Calculated properties

With rev-vdW-DF2, we obtain for IrHCl2 adsorbed on Ir(111) (remark: some starts fell apart, so it may be short-lived) a shortest bond from adsorbate Ir to surface Ir of 2.49 Å, a shortest bond from adsorbate Cl to surface Ir of 2.40 Å, a shortest bond from adsorbate H to surface Ir of 1.82 Å, a longest Ir-Cl bond length within the adsorbate of 2.45 Å and a Ir-H bond length within the adsorbate of 1.71 Å.